Computed values

rev-vdW-DF2 gives a parallel bilayer of MoSi2N4 midway between AbBcBbA BcCaCcB and AbBcBbA CaAbAaC stacking (site order bottom to top, uppercase = anion, E_ext = D/ε0 along +z (up), fixed ions) (remark: not checked against measurements) an energy relative to AbBcBbA BcCaCcB stacking at 2 V/nm of 12.46 meV per unit cell.